With HSE06, we obtain for N on O's site next to a vacancy of O in monoclinic ZrO2 (space group P21/c) (charge 0, spin 1/2, on the O site with 4 Zr at a mean 2.21 Å and the O site with 3 Zr at a mean 2.09 Å, about C1 symmetry, nucleus: Zr with 6 O at 2.08 to 2.28 Å and 1 N at 2.21 Å, 6.23 Å from the atom with the most spin) (remark: hardly checked against measurements for such a metal; much of the isotropic part may be the PAW potential's error; the isotropic part is numerically unsure by about 3 MHz; the orbital term is left out, and may be large; the isotropic part lacks core polarization) a smallest-magnitude principal value of the ⁹¹Zr hyperfine tensor of -9.12 MHz, an A(⁹¹Zr) principal value (middle in magnitude) of -9.75 MHz and a ⁹¹Zr principal hyperfine coupling constant of largest magnitude of -12.1 MHz.